We ran r²SCAN+rVV10 on the CoSi2(110)/MoS2 monolayer contact and found that its ideal work of separation (unrelaxed) is 0.569 J m⁻², its equilibrium interlayer distance deq is 2.506 Å, its contact work function is 5.012 eV and its vacuum level shift on adding the 2D layer is -0.231 eV.
We ran r²SCAN+rVV10 on the Mg(0001)/BN(0001) (layered boron nitride structure) interface (remark: this method failed its lab check) and found that its W_sep is 0.23 J m⁻², its work of adhesion (capped at twice the metal surface energy) is 0.23 J m⁻² and its equilibrium contact angle is 131 deg.
When a Cd3Nb/a-ZrO2 gate stack is calculated with r2SCAN (remark: a learned potential made the glass), the work function of the separated electrode is 3.840 eV and the work of separation W_sep without relaxation is 0.753 J m⁻².
We ran HSE06 + SOC on the junction between AlGaSb (Al fraction 0.125) and AlSb, coherently strained to (001)-oriented In0.375Ga0.625Sb and found that its CBO (AlSb relative to Al0.125Ga0.875Sb) is 0.522 eV, its VBO (Al0.125Ga0.875Sb relative to AlSb) is 0.453 eV, its calculated band gap of Al0.125Ga0.875Sb is 0.373 eV and its calculated band gap of AlSb is 1.349 eV.
We ran r²SCAN+rVV10 on tetragonal CuBSe2(110) covered by orthorhombic Ag3Sn(001) and found that its minimum atom–atom distance between film and substrate is 2.38 Å and its interface dipole potential is -0.19 eV.
We ran a dielectric-dependent hybrid + SOC on K0.5Na0.5Ta0.5Nb0.5O3/K0.5Na0.5NbO3 on K0.5Na0.5Ta0.5Nb0.5O3(001) and found that its VBO (K0.5Na0.5Ta0.5Nb0.5O3 relative to K0.5Na0.5NbO3) is -0.088 eV, its calculated band gap of K0.5Na0.5Ta0.5Nb0.5O3 is 3.460 eV and its calculated band gap of K0.5Na0.5NbO3 is 3.070 eV.
We ran r²SCAN+rVV10 on cubic InP(110)/tetragonal CuAlTe2(110) and found that its VBO (InP relative to CuAlTe2) is -0.69 eV.
When the interface between PtSi and Si(001), with In segregated at the interface is calculated with r2SCAN, the areal energy density of the interface is 0.85 J m⁻².
We ran r²SCAN+rVV10 on cubic FeSi(110) covered by hexagonal Hf5Ge3(10-10) (remark: this method failed a lab check: work of separation) and found that its W_sep is 4.54 J m⁻².
When rhombohedral Bi2Te3(0001) covered by hexagonal V2AlC(0001) is calculated with r²SCAN+rVV10 (remark: this method failed a lab check: work of separation), the W_sep is 2.50 J m⁻².
We ran r2SCAN on the interface between FeCo2Ga and 6H-SiC(0001) and found that its areal energy density of the interface is 3.37 J m⁻².
We ran r2SCAN on Pt3Sn on 3C-SiC(110) and found that its areal energy density of the interface is 0.09 J m⁻².
When P4/mmm CoPt(001) on I41/amd MoB(001) is calculated with r²SCAN+rVV10, the W_sep is 4.66 J m⁻², the minimum atom–atom distance between film and substrate is 1.96 Å and the contact potential difference (CPD) is -0.31 eV.
We ran r²SCAN+rVV10 with HSE06 band edges on tetragonal Mo2B(001)/orthorhombic La2TiO5(100) (remark: this method failed a lab check: a barrier's change between two metals on one substrate) and found that its Schottky barrier height for electrons is 1.20 eV and its Schottky barrier height for holes is 3.89 eV.
We ran r²SCAN+rVV10 with HSE06 band edges on tetragonal TaRu(101)/tetragonal ZrSiO4(110) (remark: this method failed a lab check: a barrier's change between two metals on one substrate) and found that its Schottky barrier height for electrons is 1.47 eV and its Schottky barrier height for holes is 5.02 eV.
When cubic ZrRu(110)/cubic CsF(100) is calculated with r²SCAN+rVV10 with HSE06 band edges (remark: this method failed a lab check: a barrier's change between two metals on one substrate), the Schottky barrier height for electrons is 0.98 eV and the Schottky barrier height for holes is 6.37 eV.
When MoSe2 monolayer covered by a-Y0.8Si0.2O1.6 is calculated with dielectric-dependent PBE0 (remark: a learned potential made the glass; this method failed its lab check), the calculated insulator bandgap Eg is 6.271 eV.
We ran r²SCAN+rVV10 on cubic BaS(100) covered by SiC(110) (F-43m) and found that its W_sep is 1.30 J m⁻², its minimum atom–atom distance between film and substrate is 2.43 Å and its interface dipole potential is 2.79 eV.
We ran r²SCAN+rVV10 with HSE06 band edges on cubic Yb(100)/tetragonal SnO(001) (remark: this method failed a lab check: a barrier's change between two metals on one substrate) and found that its Schottky barrier height for electrons is -0.06 eV and its Schottky barrier height for holes is 0.30 eV.
When cubic GaP(110) covered by orthorhombic InOF(100) is calculated with r²SCAN+rVV10, the W_sep is 1.20 J m⁻², the minimum atom–atom distance between film and substrate is 1.59 Å and the interface dipole potential is 0.62 eV.
We ran HSE06 on Zr substituting for Mo at the MoSi2(001)/Si(110) interface (1.59×10¹⁴/cm²) (remark: an idealized interface; the same calculation in r2SCAN failed its lab check) and found that its electron SBH is 0.67 eV and its SBH for holes is 0.48 eV.
When 4H-SiC covered by a-Zn0.7Ti0.3O1.3 is calculated with r²SCAN with hybrid band edges (remark: a learned potential made the glass), the valence band offset (VBO, hole barrier) is 1.847 eV.
We ran dielectric-dependent PBE0 on Ge covered by a-Al0.7Si0.3O1.65 (remark: a learned potential made the glass; this method failed its lab check) and found that its calculated insulator bandgap Eg is 7.865 eV.
When a largely disordered BaPt/a-HfSiO4 gate stack, interfacial oxygen 4.5 nm⁻² is calculated with r2SCAN (remark: a learned potential made the glass; this method failed its lab check), the gate electrode EWF is 3.730 eV.
When P4/mmm MnIr(101) on P63mc BeO(10-10) is calculated with r²SCAN+rVV10 (remark: this method failed a lab check: work of separation), the W_sep is 1.98 J m⁻².
When tetragonal ZnIn2Se4(100) covered by cubic ScS(100) is calculated with r²SCAN+rVV10, the minimum atom–atom distance between film and substrate is 2.71 Å and the interface dipole potential is -2.25 eV.
When cubic GaAs(110)/trigonal Si3N4(10-10) is calculated with r²SCAN+rVV10 with HSE06 band edges, the VBO (GaAs relative to Si3N4) is 1.89 eV and the CBO (GaAs relative to Si3N4) is -2.95 eV.
We ran HSE06 + SOC on AlSb/In0.125Al0.875Sb on GaSb(001) and found that its CBO (In0.125Al0.875Sb relative to AlSb) is 0.001 eV, its VBO (AlSb relative to In0.125Al0.875Sb) is -0.106 eV, its calculated band gap of AlSb is 1.456 eV and its calculated band gap of In0.125Al0.875Sb is 1.352 eV.
We ran r²SCAN with HSE06 band edges on the interface between ZrNi and α-Ga2O3(11-20) (remark: this method failed its lab check) and found that its Schottky barrier height for electrons is 0.14 eV and its Schottky barrier height for holes is 4.48 eV.
We ran r²SCAN+rVV10 with HSE06 band edges on orthorhombic Sr2In2O5(100)/tetragonal ZnSiAs2(101) and found that its VBO (Sr2In2O5 relative to ZnSiAs2) is -0.61 eV and its CBO (Sr2In2O5 relative to ZnSiAs2) is -0.01 eV.
When monolayer h-BN on NiTe2 is calculated with r²SCAN+rVV10, the ideal work of separation (unrelaxed) is 0.263 J m⁻², the equilibrium interlayer distance deq is 3.596 Å, the contact work function is 4.652 eV and the vacuum level shift on adding the 2D layer is -0.277 eV.
When orthorhombic SrZrO3(010)/tetragonal ZnGa2Te4(100) is calculated with r²SCAN+rVV10 with HSE06 band edges, the VBO (SrZrO3 relative to ZnGa2Te4) is -0.92 eV and the CBO (SrZrO3 relative to ZnGa2Te4) is 2.85 eV.